First-principles data

With revTPSS, we obtain for A-type La2O3 a polycrystalline shear modulus G of 44.1 GPa, an aggregate Young's modulus of 118 GPa, an isotropic Poisson's ratio of 0.334, a second-order elastic constant C11 of 209 GPa, a second-order elastic constant C12 of 124 GPa and a second-order elastic constant C13 of 83.6 GPa.